Computed values

compound	system	theory	remark	result
unsupported (001) nanosheet comprising 6 cationic layers of orthorhombic Pca21-HfO₂	polar axis c, 1×2 cell, with 2 × (OH⁻ added on the positive face and H⁺ added on the negative face), doped with 1 N for O and 1 F for O per 52 Å² cell, dopants in the outermost cation layer at the polarization's positive face	PBEsol on r²SCAN+rVV10 geometries	not checked against measurements; includes a lasting rearrangement of the host; sensitive to the arrangement of H	dopant-induced shift in the vacuum-level step ΔE_vac (P+ surface minus P− surface) -0.55 eV
vacuum-separated HfO₂ (101) slab containing 6 cation planes and constructed from the tetragonal structure (space group P42/nmc)	indexed on a 3.6 × 3.6 × 5.2 Å cell, with 2 H2O taken up on each face, doped with 2 La for Hf and 1 O vacancy per 45 Å² cell, dopants in the middle layers	LDA on r²SCAN+rVV10 geometries	not checked against measurements; the doped film is only metastable; sensitive to the arrangement of H; its sign can depend on which middle layer the dopants took	doping-induced change in the work function difference between faces (initially higher vacuum-level face minus initially lower) -0.56 eV
unsupported (100) nanosheet comprising 6 cationic layers of orthorhombic Pca21-Hf₀.₅Zr₀.₅O₂	polar axis c, Hf and Zr in alternate planes, 1×2 cell, bare, doped with 2 Dy for Hf and 1 O vacancy per 51 Å² cell, dopants in the middle layers	PBEsol on r²SCAN+rVV10 geometries	not checked against measurements; the doped film is only metastable; includes a rearrangement of a face; its sign can depend on which middle layer the dopants took	doping-induced change in the work function difference between faces (initially higher vacuum-level face minus initially lower) -0.38 eV
a free-standing (111) film of 6 cation layers cut from polar orthorhombic (Pca21) HfO2	polar axis c, with 1 × (OH⁻ added on the positive face and H⁺ added on the negative face), doped with 1 Si for Hf per 45 Å² cell, dopants in the middle layers	r²SCAN+rVV10	not checked against measurements; sensitive to the arrangement of H; its sign can depend on which middle layer the dopants took	dopant-induced shift in the vacuum-level step ΔE_vac (P+ surface minus P− surface) 0.34 eV